First-principles data

| Crystal | Symmetry | Method | Calculated band gap [eV] | expt. |
|---|---|---|---|---|
| monoclinic NaScGe2O6 | C2/c, No. 15 | HSE06 hybrid DFT | 5.58 | - |
| monoclinic Ba15MgO4F24 | Cm, No. 8 | PBE0 | 5.72 | - |
| beta-GaO(OH) | Pmn21 | HSE06 hybrid DFT | 5.21 | GaO(OH) (α, orthorhombic, Pnma): optical gap = 5.27 eV (direct allowed, sol-gel film on quartz annealed at 300 C, UV-VIS absorption) |
| tetragonal RaCu2BiSb | P4/nmm, No. 129 | r2SCAN+rVV10 | 0.00 | - |
| orthorhombic K2CuAsSe4 | Fddd, No. 70 | HSE06 hybrid DFT | 1.36 | - |
| simonite TlHgAs3S6 | - | HSE06 hybrid DFT | 2.26 | - |
| orthorhombic ZrSn2O6 | Pbcn, No. 60 | HSE06 hybrid DFT | 4.33 | - |
| rhombohedral CdIn4Bi4S | R3m, No. 160 | HSE06 hybrid DFT | 0.00 | - |